Simulation summary

At the r2SCAN+rVV10 level, Ni-site Co (Co_Ni) in InNiSn (F-43m, #216) (substituted fraction x = 1/8) shows a DOS near E_F (about ±0.4 eV) of 0.395 states/eV per atom.